| crystal | space group | case | method | calculated lowest direct bandgap [eV] |
|---|---|---|---|---|
| CdMoSr2O6 | Fm-3m | on the lattice of Sr2UCdO6 | HSE06 | 3.602 |
| PtPdGe2S6 | Cm | - | HSE06 | 2.310 |